At the PBEsol level, Rh$_{3}$CoNi$_{2}$ (space group R32, No. 155) shows a net magnetic moment μ of 0.88 Bohr magnetons per atom.
According to optB88-vdW, a (001)-oriented CrMnAlSb surface (space group P2$_{1}$, No. 4) (film 5.0 angstroms in thickness) has a net magnetic moment μ of 1.65 Bohr magnetons per atom.
According to WC, Mn2CuAl (space group Pmmm) has a net magnetic moment μ of 1.32 Bohr magnetons per atom.
At the PBEsol level, Ta2TiVSe8 (space group C2/m) shows a net magnetic moment μ of 0.17 Bohr magnetons per atom.